Computed values

In3GaSbAs3 [Amm2], +1.2% biaxial strain in the (100) plane by PBEsol => energy relative to the unstrained cell 2.544 meV/atom, mean in-plane stress, positive in tension 1.227 GPa
SrNi2Si2N [I4/mmm, tetragonal] by HSE06 (remark: without LO-TO splitting) => highest zone-center phonon 947 cm⁻¹
Ni2Al [Cmc2_1, orthorhombic] by r2SCAN => density of states within about 0.2 eV of the Fermi level 0.718 states/eV per atom
Ta3W2Co [P4/mmm, tetragonal] by WC => calculated band gap 0.0 eV
In3Te4 [R-3m], -0.75% uniaxial strain along [1-100] by r2SCAN+D3(BJ) => calculated band gap 0.0 eV
ordered Zr2Sn0.5Ge0.5 [Imma, orthorhombic] by PET-OMat-S (machine-learned potential) => shear modulus (Hill average) 37.87 GPa, Young's modulus (Hill average) 101.4 GPa, highest zone-centre vibration of the computed cell 248.0 cm⁻¹, energy of mixing from Zr2Ge and Zr2Sn in the P4/nmm structure 24.92 meV/atom, Poisson's ratio (Hill average) 0.339, longitudinal speed of sound in a polycrystal 4.682 km/s
Si2CGe [I-42d, tetragonal], -0.75% biaxial strain in the (001) plane by HSE06 => calculated band gap 1.2 eV
MgSnF6 [R-3] by r2SCAN-L => volume 13 Å³ per atom
La2RhSe [R-3m] by PBEsol => resistivity times mean free path, ρλ (mean over directions) 17.80 10⁻¹⁶ Ω m², resistivity times mean free path, ρλ (in the basal plane) 19.77 10⁻¹⁶ Ω m², resistivity times mean free path, ρλ (along c) 14.84 10⁻¹⁶ Ω m², Poisson's ratio (Hill average) 0.319, longitudinal speed of sound in a polycrystal 3.978 km/s, transverse speed of sound in a polycrystal 2.053 km/s
Cd2MnI5Cl [Cm, monoclinic], +3% uniaxial strain along [100], other dimensions held by rVV10 => lowest optical phonon at the zone centre (negative if imaginary) 31.34 cm⁻¹
FeB-type TiB by HSE06 => density of states within about 0.4 eV of the Fermi level 0.354 states/eV per atom
HfZr2SiO8 [I-42m], at 10 GPa by HSE06 => volume 10 Å³ per atom